Calculated properties

Crystal  Case  Theory  Remark  Re 4f XPS chemical shift vs. Re on the W site (q = +1) [eV]  Initial-state contribution to the Re 4f core-level shift relative to substitutional Re on the W site in charge state +1 [eV]  Final-state component of the Re 4f CLS (vs. Re_W with q = +1) [eV]
2H-tungsten diselenide  Re_W defect, 2H polytype, at the measured lattice, charge -1, atom: Re with 6 Se at 2.46 to 2.55 Å and 2 W at 3.01 to 3.02 Å, part of the defect  r²SCAN ΔSCF  such values missed their lab check, which had only other elements; the frozen core may make Re's shifts too large  -1.47  -1.45  -0.02